Simulation summary

Compound & Method & Remark & Zero-point vibrational correction to the crossing barrier from the adsorbed minimum [eV] \\
\hline
one F atom on free-standing monolayer 1H-WSe$_2$ with two Se vacancies, one in each face and as close as they can be & r2SCAN+rVV10 & bonds of the sheet break open; only between two bound sites, not for getting free; leaving the opening costs more & -0.01 \\
one Se atom on free-standing graphene with a divacancy rebuilt as three pentagons and three heptagons & r2SCAN+rVV10 & bonds of the sheet break open; the atom probably desorbs more easily than it passes & 0.03 \\